## CaCu5 in P6/mmm
r2SCAN + SOC results
remark: not checked against measurements
a-axis ρ₀λ figure of merit in the constant-mean-free-path approximation: 12.5 ×10⁻¹⁶ Ω m²
ρλ along the c axis at constant λ: 6.70 ×10⁻¹⁶ Ω m²
orientation-averaged ρ₀λ figure of merit in the constant-mean-free-path approximation: 9.70 ×10⁻¹⁶ Ω m²